Simulation summary

Task: estimate the rev-vdW-DF2 result for SiHI2/IrSi(011) (b < a < c setting, Si-terminated) with 8.9 Cl/nm² preadsorbed (supercell area of 1.57 nm²).
Answer: minimum adsorbate–surface Si–Ir distance 2.32 Å, minimum adsorbate–surface H–Ir distance 1.64 Å, minimum adsorbate–surface I–Ir distance 2.69 Å, longest intra-adsorbate I-Si bond length 2.75 Å and adsorbate Si–H bond length 1.85 Å